Si(001)-2×1 surface without adsorbates, band of the symmetric Si-H stretch of SiH2 bonded to Ge and Si (mixed with the Si-H stretch of SiH3 bonded to Si; one mode per cell) at the reacting site after the step Si2H6(g) → Si2H5* + H* (at neighbouring atoms of two dimers in one row (bare Si and bare Ge)), cell area 2.4 nm²; r2SCAN+rVV10 (remark: the product may have lower forms); harmonic vibrational frequency: 2192 cm-1; ν_anh (Morse estimate): 2114 cm-1; harmonic frequency with H replaced by D: 1578 cm-1
(101) surface of α-cristobalite SiO₂ with 4.9 Q³ silanols/nm², loss peak (mostly the O-H stretch of hydrogen-bonded OH bonded to Si; the higher in wavenumber of 2 such) in the infrared difference spectrum (after less before, reacting groups only, field normal to the surface, 20 cm-1 line width) of the step Hf-O-H* + HfCl4 → Hf-O-HfCl3* + HCl (earlier: HfCl4 binds at O-H and loses Cl as HCl, then H2O replaces the grafted group's Cl with OH, releasing HCl (three times)), cell area 1.6 nm²; r2SCAN+rVV10 (remark: such values missed their lab check in r2SCAN+rVV10; the product may have lower forms); harmonic vibrational frequency: 3359 cm-1